Computed values

When Sr on Zr's site next to Ta on Zr's site in monoclinic ZrO2 (space group P21/c) (charge 0, spin 1/2, about C1 symmetry, nucleus: Zr with 7 O at 2.04 to 2.31 Å, 3.91 Å from the atom with the most spin) is calculated with PBEsol on HSE06 geometries (remark: this charge is never the stable one; the isotropic part is numerically unsure by about 3 MHz; the isotropic part lacks core polarization), the ⁹¹Zr Fermi contact term A_iso is -4.47 MHz.